1. spinel MgY₂S₄: a fit to the RPA's screening (on r²SCAN's bands) inverse range of the screening 1.24 Å⁻¹
2. monoclinic Ga₂NbTaAs₆ [#8], spin polarisation off: r²SCAN+rVV10 formation energy -0.31 eV per atom
3. monoclinic AlMn₅Ti₃ [#12]: DFT-r2SCAN volume 14.4 Å³ per atom
4. orthorhombic GaCuO₃ [#71]: DFT-r2SCAN formation energy -1.19 eV per atom
5. Ag2ZnRuO4 [P-1]: DFT-r2SCAN (remark: the magnetic order is undecided) largest atomic moment 0.73 μB
6. TlNiInI6 [C2/c]: r²SCAN+U density 4.81 g/cm³, energy above competing phases 57 meV/atom
7. tetragonal Mg₉N₂Te₆ [#115]: r²SCAN+rVV10 volume 24.0 Å³ per atom
8. monoclinic SnSrCs₂I₆ [#14]: DFT-r2SCAN volume 46.8 Å³ per atom
9. orthorhombic SnSr₂ [#62]: DFT-r2SCAN density 4.25 g/cm³, energy above competing phases -65 meV/atom, cohesive energy 3.04 eV/atom; vs lab value: density = 4.29 g/cm³ (NiSiTi type, X-ray diffraction)
10. rhombohedral Sn₂In₂BaSb₂(01-15) surface [#166]: r²SCAN+rVV10 surface energy 0.60 J/m²
11. trigonal gallium suboxide [#164]: DFT-r2SCAN density 5.46 g/cm³, cohesive energy 3.48 eV/atom, states at Fermi level 0.156 per eV per atom; vs lab value: Ga2O (phase not stated): density = 4.77 g/cm³
12. tetragonal Al₂BaTeO₆ [#99]: DFT-r2SCAN volume 11.4 Å³ per atom